Calculated properties

HSE06 on r²SCAN geometries run on SiC (silicon carbide) (space group F-43m), hexagonal stacking inclusion, four layers thick, on (111), for the two interfaces together (remark: not checked against measurements) finished: planar fault energy = 32.6 mJ/m²
DFT-r2SCAN run on AlN (aluminum nitride) (space group F-43m), (110) APB with an in-plane rigid-body translation, with an in-plane translation away from the ideal structure (remark: not checked against measurements) finished: planar fault energy = 1139 mJ/m²
DFT-r2SCAN run on AlAs (aluminum arsenide) (space group F-43m), three-layer twin on (111), for the two interfaces together (remark: not checked against measurements) finished: planar fault energy = 24.0 mJ/m², unrelaxed fault energy = 24.9 mJ/m²
PBEsol on r²SCAN geometries run on GaN (gallium(III) nitride) (space group P63mc), I1-type BSF on (0001), 2% in-plane biaxial tension (strain) (remark: not checked against measurements) finished: planar fault energy = 24.7 mJ/m²
DFT-r2SCAN run on InAs (indium(III) arsenide) (space group F-43m), intrinsic SF on (111), electron concentration 2×10²⁰ cm⁻³ (remark: not checked against measurements) finished: planar fault energy = 31.5 mJ/m²
DFT-r2SCAN run on InN (indium(III) nitride) (space group P63mc), deformation-type intrinsic stacking fault (I2) on (0001), p-type, carrier concentration 2×10²⁰ cm⁻³ (remark: not checked against measurements) finished: planar fault energy = 82.8 mJ/m²
PBEsol on r²SCAN geometries run on AlSb (space group F-43m), antiphase boundary on (110), after sliding sideways from the ideal structure, with 2×10²⁰ free electrons per cm³ (remark: not checked against measurements) finished: planar fault energy = 388 mJ/m²
PBEsol on r²SCAN geometries run on BN (boron nitride) (space group F-43m), (110) APB, electron-doped to 10×10²⁰ free carriers/cm³, after lateral sliding from ideal registry (remark: not checked against measurements) finished: planar fault energy = 5811 mJ/m²